Compound	Theory	Interfacial energy σ [J/m²]
thallium deposited on boron phosphide (110)	r²SCAN	1.66